First-principles data

monoclinic ZnNa$_2$Ge$_2$S$_6$ [Cc] by SCAN -> a-axis lattice constant 7.261 angstrom, b 12.342 angstrom, lattice parameter c 11.498 angstrom, β 100.43 deg
rutile-type nickel fluoride by rev-vdW-DF2 -> a-axis lattice constant 4.670 angstrom, lattice parameter c 3.084 angstrom [measured: a = 4.651, c = 3.084 Å (tetragonal)]